First-principles data

Q: What does RPBE on r2SCAN geometries give for one impact of a neutral 25 eV Ne atom on F-terminated Si(100)-(2×1) (one F per dimer atom) (normal incidence aimed 1.31 Å from one Si and 0.63 Å from another, these lying 2.5 Å and 3.9 Å below the top respectively, slab at 0 K) (remark: not checked against measurements; not converged with the k-mesh; one trajectory, not a mean)?
A: The net energy change after the Ne impact: relaxed slab with the Ne plus whatever left it at rest, minus pristine slab plus free Ne is 6.82 eV.

Task: estimate the DFT (r2SCAN) result for one impact of a neutral 25 eV Ar atom on bare monoclinic HfO2(-111) (incident at 55° from the normal, on a line that passes 1.80 Å from Hf 1.2 Å below the top and 1.58 Å from O 0.4 Å below the top, slab at 0 K) (remark: not checked against measurements; one trajectory, not a mean).
Answer: energy of the relaxed post-impact slab and all outgoing species at rest, relative to the initial slab plus the isolated projectile 1.41 eV

Q: What does DFT (r2SCAN) give for one impact of a neutral 50 eV Ar atom on O/Mo(110) (2×1), θ = 0.5 ML, threefold-hollow adsorption (0° incidence, targeted 0.1 Å from the highest atom, which is O, passing 0.10 Å from O 1.1 Å over the top and 1.65 Å from Mo level with the top, 0 K slab) (remark: not checked against measurements; one trajectory, not a mean)?
A: The energy of the relaxed post-impact slab and all outgoing species at rest, relative to the initial slab plus the isolated projectile is 4.06 eV.

Task: estimate the RPBE on r2SCAN geometries result for one impact of a neutral 5 eV O atom on reconstructed amorphous SiO2 with F (normal incidence, impact line 0.56 Å from a F atom 1.4 Å below the top and 0.92 Å from a Si atom 2.3 Å below the top, slab at 0 K) (remark: not checked against measurements; one trajectory, not a mean; a learned potential made the glass).
Answer: net energy change after the O impact: relaxed slab with the O plus whatever left it at rest, minus pristine slab plus free O -0.24 eV